Calculated properties

the reaction CH3CH* → CH3* + CH* on Al/Cu-terminated θ-CuAl2(101) by harmonic transition-state theory on optB88-vdW//rev-vdW-DF2 (remark: the same calculation in rev-vdW-DF2 missed its lab check on barriers; the surface itself rearranges) => log10 of the forward rate coefficient in s⁻¹ at 200 °C -3.5, log10 of the forward rate coefficient in s⁻¹ at 300 °C -0.7, log10 of the forward rate coefficient in s⁻¹ at 400 °C 1.3, log10 kb (s⁻¹ per site, unit coverages) at 300 °C -1.0
amorphous In-Ga-Zn oxide (In:Ga:Zn = 1:4:1), O atom (of a hydroxyl; neighbours Zn at 2.01 Å (which has 4 O), In at 2.27 Å (5 O), In at 2.62 Å (7 O); H at 0.970 Å; 0.97 Å from the defect) at interstitial H (charge +1; as a hydroxyl; nearest metals Zn at 2.4 Å, In at 2.7 Å, In at 2.8 Å, Zn at 2.9 Å and Ga at 3.2 Å), 1 eV broadening, energy scale calibrated to ZnO's measured peak by r2SCAN with a full core hole (remark: such values missed their lab check; a learned potential made the glass) => O K-edge absorption threshold (taken at a cross-section of 0.25 Mb) 533.32 eV, centroid energy of the O K-edge absorption spectrum between 528 and 548 eV 538.91 eV, oxygen K-edge absorption peak energy (1st of 2 peaks) 535.5 eV, O K-edge NEXAFS peak energy (2nd peak out of 2) 538.7 eV
clean GaAs(111)A-2×2, reaction CCl4(g) → CCl3* + Cl* (dissociative adsorption; CCl3 goes to the As atom and Cl to the Ga atom) at two bonded surface atoms (bare Ga and bare As), 1.66 nm² cell by HSE06-D3(BJ)//r2SCAN+rVV10 (remark: r2SCAN+rVV10 missed its lab check on barriers) => Ea (relative to the adsorbed state) 0.67 eV, transition-state energy relative to the separated reactants 0.15 eV, Ea,rev 1.01 eV, overall energy barrier (largest rise from any state to a later one) 0.67 eV
alpha-cristobalite SiO₂ (101) surface carrying 4.9 × 10¹⁴ single silanols/cm², loss peak (mostly the O-H stretch of weakly hydrogen-bonded OH bonded to B) in the infrared difference spectrum (after less before, reacting groups only, field normal to the surface, 20 cm-1 line width) of the step B-O-H* + Hf(NMe2)4 → B-O-Hf(NMe2)3* + HNMe2 (earlier: BCl3 binds at O-H and loses Cl as HCl, then H2O replaces the grafted group's Cl with OH, releasing HCl (twice)), computational cell 1.6 nm² in area by r2SCAN+rVV10 (remark: such values missed their lab check in r2SCAN+rVV10; the product may have lower forms) => harmonic vibrational frequency 3730 1/cm
Ge-substituted perovskite SrZrO₃ (1 Ge on Zr sites per 8 formula units), fully relaxed, space group P-1 by HSE06 on r2SCAN+rVV10 geometries (remark: not checked against measurements) => calculated band gap Eg 5.38 eV
amorphous indium zinc oxide with an atomic In:Zn ratio of 2:1, O atom (bonded to 2 In and 1 Zn at 1.94 to 2.31 Å), pristine, quenched model 3 by r2SCAN (remark: such values missed their lab check; a learned potential made the glass) => C_Q (e²qQ/h) of ¹⁷O 4.90 MHz, quadrupole asymmetry parameter η 0.37
second transition state in the aqueous cleavage of the Sn-O bond of Sn(CH3)(OH)2-OSn(OH)2CH3 (a cluster model of a tin-oxo resist) by H2O2 (keeping its O-O bond), 3 further explicit waters, etchant at 1 mol/L, a path on which the metal first binds the new group; at this point: H transfer by B3LYP-D4/C-PCM => length of the Sn–O bond to the leaving group 2.065 Å, modulus of the imaginary frequency ωi 465 1/cm
the aqueous cleavage of the Si-N bond of Si(NH2)3-NH2 (a cluster model of silicon nitride) by HF2⁻, 4 further explicit waters, etchant at 1 mol/L, associative path by ωB97M-V/SMD//B3LYP-D4 (remark: this method missed its lab check) => relative Gibbs energy of the pre-reactive complex (25 °C, separated reactants as zero) 10.0 kJ/mol, relative Gibbs energy of TS1 (Si-F formation, 25 °C, separated reactants taken as zero) 31.5 kJ/mol, free energy of the adduct intermediate relative to the isolated reactants at 25 °C -25.0 kJ/mol, free energy of the second transition state (Si–N bond breaking) relative to the isolated reactants at 25 °C -1.1 kJ/mol, G(product complex) − G(separated reactants) at 25 °C -75.7 kJ/mol
otherwise clean GaP(110), reaction PH3(g) + CH3* → PH2* + CH4(g) (exchange with a surface group; the molecule's H atom bonds to the surface group's C atom, and the rest of the molecule stays on the surface) at a surface Ga atom, a neighbouring P is H-terminated, 1.25 nm² supercell by r2SCAN+rVV10 => outward dipole moment of the cell at the transition state relative to the unreacted surface 0.30 e Å, change in outward dipole moment per cell from the pre-reaction to the post-reaction surface (any gaseous product removed) -0.09 e Å
loss of one H from SiHOC(CF₃)(CHC(CF₃)(O))* to form SiOC(CF₃)(CHC(CF₃)(O))* and H* on copper (111) by harmonic transition-state theory on r2SCAN+rVV10//rev-vdW-DF2 (remark: the same calculation in rev-vdW-DF2 missed its lab check on barriers; a lower path, on which other bonds change too, may exist) => log10 of the forward rate coefficient in s⁻¹ at 200 °C 6.5, log10 of the forward rate coefficient in s⁻¹ at 300 °C 7.7, log10 of the forward rate coefficient in s⁻¹ at 400 °C 8.6, log10 kb (s⁻¹ per site, unit coverages) at 300 °C 9.4
monoclinic HfO2 [P21/c], C on O's site next to Y on Hf's site, in its lowest form at each charge by DD-r2SCAN (remark: the supercell may bias an open shell's anisotropy; not checked against measurements) => lowest principal value of the force dipole tensor at defect charge q = +2, Fermi level at the top of the valence band (positive when it dilates the crystal) -2.1 eV, elastic dipole P_mid (intermediate eigenvalue, positive for outward expansion of the crystal), charge +2, EF = VBM 10.9 eV, most positive principal value of the elastic dipole tensor for charge state +2, Fermi level pinned at the VBM (positive for an expansive defect) 13.1 eV
amorphous GeSe, reaction Ge-Se + NH3 → Ge-NH2 + H-Se of one molecule with one Ge-Se bond, at one 2.51 Å bond picked for a low product, with the attacked Ge bonded to 3 Se, and the leaving Se to 2 Ge at an angle of 101° to the bond, before the molecule comes by r2SCAN+rVV10 (remark: a learned potential made the glass) => Bader effective charge of the Ge being attacked 0.70 e, q_Bader(leaving Se) -0.64 e